Simulation summary

When the reaction Si-O-H* + LaCp3 → Si-O-La(C5H5)2* + CpH (next cycle's ligand exchange; following O-H* + SiCl4 → O-SiCl3* + HCl and then O-SiCl3* + H2O → O-SiCl2(OH)* + HCl and then O-SiCl2(OH)* + H2O → O-SiCl(OH)2* + HCl and then O-SiCl(OH)2* + H2O → O-Si(OH)3* + HCl; the grafted Si is bonded to one O of the surface) on SiO2(101) (α-cristobalite, 4.9 single silanols/nm²) (1.63 nm² supercell) is calculated with RPBE//r2SCAN+rVV10 (remark: not checked against measurements), the E(pre-reaction complex) − E(surface) − E(gas-phase reactant) is 0.16 eV, the E(separated products) − E(separated reactants) is 0.28 eV, the reaction energy from separated reactants to separated products at the most favorable site found is -0.28 eV, the reaction energy ΔEr before product desorption, referenced to the separated reactants is 0.13 eV and the desorption energy E_des of the gaseous product is 0.15 eV.

When the etch step (*Ge)2(*GeCl)GeCl + H2O(g) → (*Ge)2GeCl(OH) + *GeHCl (H2O breaking the Ge-Ge dimer bond) on Cl-terminated Ge(100)-(2×1) (one Cl per dimer atom) (1.28 nm² surface cell) is calculated with RPBE//r2SCAN+rVV10 (remark: not checked against measurements), the E_ads = E(surface + reactant) − E(surface) − E(reactant) is 0.07 eV.

We ran HSE06-D3(BJ)//r2SCAN+rVV10 with a ωB97M-V cluster correction on the reaction N-H* + SiH3Cl → N-SiH3* + HCl (first ligand exchange) on NH2/NH-terminated β-Si3N4(0001) (6.0 and 6.0 nm⁻², respectively) (1.50 nm² supercell) (remark: not checked against measurements) and found that its E(pre-reaction complex) − E(surface) − E(gas-phase reactant) is -0.55 eV, its E(separated products) − E(separated reactants) is 0.12 eV, its reaction energy ΔEr before product desorption, referenced to the separated reactants is -0.13 eV and its desorption energy E_des of the gaseous product is 0.24 eV.

We ran RPBE//r2SCAN+rVV10 on the reaction Si3H8(g) → Si2H5* + SiH3* (dissociative adsorption) at two top atoms that face each other across a trough (bare Si and bare Si) on otherwise H-covered Si(110) (1.25 nm² cell) (remark: not checked against measurements) and found that its adsorption energy before reaction, E(adsorbed) − E(separated) is 0.38 eV and its E(product) − E(separated reactants) is -1.48 eV.

We ran r2SCAN+rVV10 on the reaction O-H* + ZrCl4 → O-ZrCl3* + HCl (first ligand exchange) on hydroxylated α-Al2O3(0001), with 5.1 terminal OH and 5.1 bridging OH per nm² (1.37 nm² cell) (remark: not checked against measurements; includes a rearrangement of the surface; other bonds change too) and found that its E(pre-reaction complex) − E(surface) − E(gas-phase reactant) is -1.93 eV.

We ran rev-vdW-DF2//r2SCAN+rVV10 on the etch step (*Ge)(*Si)GeF2 + HF(g) → (*Si)GeF3 + *GeH (HF breaking the Ge-Ge back bond; once the site has reacted with 1 HF) on Si0.5Ge0.5(100)-2×1 with one H saturating the dangling bond of each dimer atom (the Ge atom with initial neighbours F 1.75 Å, F 1.77 Å, Si 2.39 Å, Ge 2.43 Å, cleaving its 2.43 Å bond, 1.22 nm² slab cell) (remark: not checked against measurements; one random arrangement of the alloy) and found that its E_ads = E(surface + reactant) − E(surface) − E(reactant) is -0.43 eV and its energy change on forming the product from the separated reactants is 0.07 eV.

When the reaction BCl3 → BCl2* + Cl* (dissociative adsorption) on bare Pt(111) facet (1.07 nm² surface cell) is calculated with rev-vdW-DF2//r2SCAN+rVV10 (remark: not checked against measurements; its electronic state is in doubt), the adsorption energy before reaction, E(adsorbed) − E(separated) is -0.91 eV, the E(product) − E(separated reactants) is -0.88 eV and the ΔE_rxn from the separated reactants to the product, at the most favourable site found is -1.32 eV.

We ran RPBE//r2SCAN+rVV10 on the ligand transfer F* + BBr3 → Br* + BFBr2, which hands Br to a top Zn atom (originally bonded to 5 F) on ZnF2 (110) (1.65 nm² surface cell) (remark: not checked against measurements) and found that its E_ads of the reactant prior to reaction (more negative = stronger binding) is -0.18 eV, its ΔE from separated reactants to adsorbed products, prior to desorption is -0.14 eV and its reaction energy from the separated reactants to the separated products, in the surface's lowest form found is -0.82 eV.

We ran RPBE//r2SCAN+rVV10 on the reaction O-AlMe(OiPr)* + H2O → O-Al(OH)(OiPr)* + CH4 (co-reactant's ligand exchange; following O-H* + AlMe2(OiPr) → O-AlMe(OiPr)* + CH4; the grafted Al is bonded to one O and one OH of the surface) on m-HfO2(-111) surface with mixed hydroxylation, 2.3 bridging and 2.3 terminal OH per nm² (1.31 nm² surface cell) (remark: not checked against measurements) and found that its adsorption energy before reaction, E(adsorbed) − E(separated) is -0.69 eV, its energy of reaction between isolated reactants and isolated products is -1.19 eV, its energy of the adsorbed products relative to the separated reactants, before desorption is -1.00 eV and its E_des of the gaseous product is -0.19 eV.

We ran r2SCAN+rVV10 on the reaction PH3(g) + Cl* → PH2* + HCl(g) (exchange with a surface group; the molecule's H atom bonds to the surface group's Cl atom, and the rest of the molecule stays on the surface) at a surface Ga atom on otherwise adsorbate-free GaAs(110) surface (co-adsorbed H on an adjacent As, slab supercell with 1.35 nm² surface area per side) (remark: not checked against measurements) and found that its adsorption energy before reaction, E(adsorbed) − E(separated) is -1.06 eV, its energy of reaction between isolated reactants and isolated products is 1.03 eV, its energy of the adsorbed products relative to the separated reactants, before desorption is 0.62 eV and its E_des of the gaseous product is 0.41 eV.

When the reaction O-H* + Ta(NMe2)5 → O-Ta(NMe2)4* + HNMe2 (first ligand exchange) on hydroxylated monoclinic ZrO2(001), with 7.5 bridging OH per nm² (1.07 nm² cell) is calculated with r2SCAN+rVV10 (remark: not checked against measurements), the adsorption energy before reaction, E(adsorbed) − E(separated) is -1.18 eV, the energy of reaction between isolated reactants and isolated products is -0.65 eV, the reaction energy at the most stable site found, from separated reactants to separated products is -1.72 eV, the energy of the adsorbed products relative to the separated reactants, before desorption is -1.67 eV and the E_des of the gaseous product is 1.02 eV.

When the ligand transfer F* + Si(CH3)3(NMe2) → NMe2* + SiF(CH3)3, which hands NMe2 to a top Al atom (originally bonded to 5 F) on 5-coordinate surface site on α-AlF3(01-12) (1.92 nm² surface cell) is calculated with rev-vdW-DF2//r2SCAN+rVV10 (remark: not checked against measurements), the E_ads of the reactant prior to reaction (more negative = stronger binding) is -1.19 eV, the ΔE from separated reactants to adsorbed products, prior to desorption is -0.35 eV and the reaction energy from the separated reactants to the separated products, in the surface's lowest form found is 0.14 eV.

We ran r2SCAN+rVV10 on the reaction NH2N(CH3)2(g) → NH2* + N(CH3)2* (dissociative adsorption; NH2 goes to the N rest atom and N(CH3)2 to the Ga adatom) at an adatom and the nearest rest atom (bare Ga and bare N) on Ga-adatom-stabilized clean GaN(000-1)-(2×2) surface (1.05 nm² surface cell) (remark: not checked against measurements) and found that its adsorption energy before reaction, E(adsorbed) − E(separated) is -2.12 eV and its E(product) − E(separated reactants) is -2.61 eV.